Calculated properties

Task: estimate the PBEsol on HSE06 geometries result for interstitial O next to interstitial O in beta-Si3N4 [P63/m] (charge -1, spin 1/2, about C1 symmetry).
Answer: net spin on all the N atoms 0.85 electrons, net spin on all the O atoms 0.10 electrons and net spin on all the Si atoms 0.06 electrons

Q: What does PBEsol on HSE06 geometries give for a N_O center in α-quartz silicon(IV) oxide [P3221, trigonal] (+1 charge state, S = 1, near-C1 symmetry) (remark: HSE06, which gave the structure, may spread the hole too far)?
A: The net spin on all the N atoms is 1.58 electrons, the net spin on all the O atoms is 0.43 electrons and the net spin on all the Si atoms is 0.00 electrons.

Task: estimate the r2SCAN on HSE06 geometries result for a N_O center in m-zirconium oxide (defect charge 0, S = 1/2, O position (3 × Zr, d_avg = 2.09 Å), ~C1 point symmetry) (remark: this charge is never the stable one).
Answer: net spin on all the N atoms 0.83 electrons, net spin on all the O atoms 0.18 electrons and net spin on all the Zr atoms -0.01 electrons

Q: What does PBEsol on HSE06 geometries give for N on O's site in rutile SnO2 [P42/mnm] (charge +3, spin 1, about C1 symmetry) (remark: this charge is never the stable one)?
A: The net spin on all the N atoms is 1.12 electrons, the net spin on all the O atoms is 0.81 electrons and the net spin on all the Sn atoms is 0.08 electrons.

Task: estimate the r2SCAN on HSE06 geometries result for the (N_O–N_O) defect complex in zincite (zinc monoxide) (charge state +1, total spin 1/2, approximate point group C1) (remark: this charge is never the stable one).
Answer: net spin on all the N atoms 0.76 electrons, net spin on all the O atoms 0.09 electrons and net spin on all the Zn atoms 0.16 electrons

Task: estimate the DD-PBE0 on HSE06 geometries result for the (Va_Si–Va_O) defect complex in disilicon dinitride oxide (Si2N2O) [Cmc21, orthorhombic] (charge state -3, total spin 1/2, approximate point group C1).
Answer: net spin on all the N atoms 0.26 electrons, net spin on all the O atoms 0.02 electrons and net spin on all the Si atoms 0.72 electrons